{"formula": "Zn2P2S6 (zinc phosphorus trisulfide)", "sg": "C2/m", "xc": "r2SCAN, of the electrons alone, at long wavelengths", "Δn": 0.566, "refraction index": 2.451}